Simulation summary

formula & space group & case & theory & remark & result & expt. \\
\hline
NiPt & R-3m & - & r2SCAN & - & magnetic moment per atom 0.55 μB per atom & NiPt (disordered, Fm-3m): saturation moment per atom = 0.25 μB (disordered, vibrating sample magnetometer) \\
MgSn5O6 & Cm & - & PBEsol & - & calculated direct band gap 1.623 eV & - \\
trigonal EuGeSb2 & P3m1, no. 156 & with the lattice vectors of EuSiSb2 & PBEsol & - & mean magnitude of the group velocity on the Fermi surface 2.705 10⁵ m/s; max. atomic spin moment ms 6.697 μ_B & - \\
hexagonal W3MoS8 & P-6m2, no. 187 & (0001) plane strained biaxially by +2.25% & CHGNet 0.3.0+D3(BJ) (machine-learned potential) & - & E(ε) − E(0) 12.00 meV atom⁻¹; mean in-plane stress σ∥ (positive = tensile) 4.611 GPa & - \\
ZrSi5C4Ge2 & Pmm2 & - & PET-OMat-S (machine-learned potential) & - & V/N 14.5 Å³ per atom & - \\
tetragonal Sr2HfZrO6 & I4/m, no. 87 & - & MACE-MPA-0+D3(BJ) (machine-learned potential) & - & formation energy -3.56 eV per atom & - \\
MgZn4S5 & R3m & at 4 GPa & PET-MAD-S 1.6 (machine-learned potential) & - & V/N 19.2 Å³ per atom & - \\
rhombohedral WTi4C5 & R-3m, no. 166 & (0001) plane strained biaxially by -2.25% & LAK & - & electronic DOS in a window of about ±0.2 eV centered on the Fermi energy 0.176 states/eV per atom; E(ε) − E(0) 21.14 meV atom⁻¹; mean in-plane stress σ∥ (positive = tensile) -15.13 GPa & - \\
cubic Mn6IrCoN2 & Fm-3m, no. 225 & - & PBE+rVV10L & - & electronic DOS in a window of about ±0.2 eV centered on the Fermi energy 1.248 states/eV per atom; spin polarisation of the electronic states near the Fermi level 5.78 %; max. atomic spin moment ms 1.913 μ_B & - \\
trigonal C2Si & P3m1, no. 156 & (0001) plane strained biaxially by -3.6% & non-SCC DFTB (tight binding) & - & V/N 8.6 Å³ per atom & - \\
monoclinic WS2 & P2_1/c, no. 14 & -2% uniaxial deformation along [001] & PET-OMAD-S (machine-learned potential) & - & E(ε) − E(0) 2.209 meV atom⁻¹; longitudinal stress in uniaxial tension (+) or compression (−) -2.206 GPa & - \\
tetragonal BaTi2SnO6 & P4/mmm, no. 123 & - & r2SCAN & doubtful: it includes the strain energy of another functional's geometry & formation energy -2.91 eV per atom & - \\